Simulation summary

| Compound | Symmetry | Case | Theory | Remark | Result |
|---|---|---|---|---|---|
| InGaZnO4 in a low-density amorphous state at 4.75 g/cm³ | - | O atom (bonded to 2 In, 1 Ga and 1 Zn; 3.32 Å from the defect) at interstitial H (charge -1; as a hydroxyl; nearest metals Zn at 2.6 Å, In at 2.7 Å, Ga at 2.7 Å, Zn at 2.8 Å and Ga at 2.9 Å) | LAK on r2SCAN geometries | such values missed their lab check; a learned potential made the glass; metals trap two of the electrons, and in HSE06 such forms are almost never as stable as charge +1; includes a lasting rearrangement of the glass | ¹⁷O C_Q -2.19 MHz |
| Zn-Ta co-doped h-BN-like AlN (8.33% Zn, 4.17% Ta of cation sites), constrained to be planar | - | fully relaxed, single Al42Zn4Ta2N48 SQS | r2SCAN+rVV10 | - | effective coordination number of nitrogen 4.6; mean N bond length 1.956 Å |
| amorphous Si3N4 with surface densities of 4.3 NH2 and 4.3 NH per nm² | - | MoCl5 adsorbed on a full inhibitor layer of octylphosphonic acid (bound by OctPO3H2 + NH2* → PC8H18O3* + NH3; 4.3 per nm²), less one molecule per cell,, lateral cell area: 1.16 nm² | HSE06-D3(BJ)//r2SCAN+rVV10 | not checked against measurements; one patch of a glass that a learned potential made; the reference layer relaxed to a lower form; the slab has a lower form | energy of molecular adsorption, with negative values meaning bound -0.66 eV |
| monoclinic HfO2 | No. 14 | As incorporated on the O sublattice, Wyckoff position 4e, coordinated by 3 Hf and 1 O at an average distance of 2.19 Å | r2SCAN | - | unpaired-electron count n_unp at a net charge of +5 0.0; unpaired-electron count n_unp at a net charge of +3 0.0; unpaired-electron count n_unp at a net charge of +2 1; unpaired-electron count n_unp at a net charge of +1 0.0; unpaired-electron count n_unp at a net charge of -1 0.0; on-site magnetic moment of As in the +2 charge state, integrated over the PAW sphere 0.32 Bohr magnetons |
| gaseous pentaethoxotantalum (Ta(OEt)5) | - | O atom (bonded to C and Ta; one of 5 alike), single molecule in vacuum | HSE06 ΔSCF on r2SCAN+rVV10 geometries | its lab check passed, but lacked some of these elements | O 1s XPS binding energy on the vacuum scale with single-line experimental calibration 536.69 eV; shift in O 1s core ionisation energy relative to oxygen attached to 2 H in H2O gas -3.21 eV |
| OH-terminated amorphous SiO2 (4.1 OH/nm²) | - | reaction O-SiH2(NEt2)* + H2O → O-SiH2(OH)* + HNEt2 (co-reactant's ligand exchange; following O-H* + SiH2(NEt2)2 → O-SiH2(NEt2)* + HNEt2; the grafted Si is bonded to one O of the surface), 1.45 nm² slab cell | r2SCAN+rVV10 | not checked against measurements; one patch of a glass that a learned potential made | adsorption energy before reaction (negative if bound) -0.44 eV; reaction energy from separated reactants to separated products -0.27 eV |
| a-Al2O3 with a surface OH coverage of 7.2 per nm² | - | bis(ethylcyclopentadienyl)ruthenium adsorbed on a full inhibitor layer of acetylacetone (enol) (bound by Hacac + OH* → C5H7O2* + H2O; 3.6 per nm²), less one molecule per cell,, surface cell area 1.11 nm², p = 10 Pa | transition-state theory on rev-vdW-DF2//r2SCAN+rVV10 | not checked against measurements; one patch of a glass that a learned potential made; the slab has a lower form; with estimated vibrations | log10(equilibrium coverage) of the molecularly adsorbed species at 250 °C, as a fraction of sites and with reactions neglected -9.0 |
| bare RuAl(110) | - | Ti atom (in I3Ti; bonded to 3 I, and to 2 Ru and 2 Al of the surface) of reacted TiI4 (split into I3Ti (on Al and Ru) and I (on Al and Ru)), coverage 1.00 per nm² | PBEsol ΔSCF on r2SCAN+rVV10 geometries | its lab check passed, but had no case like this; its calibration, in a metal, may not carry over; other products may be lower; less sure for a transition metal in a compound | Ti 2p3/2 XPS peak position on a Fermi-referenced binding-energy scale calibrated with one measured line 454.49 eV |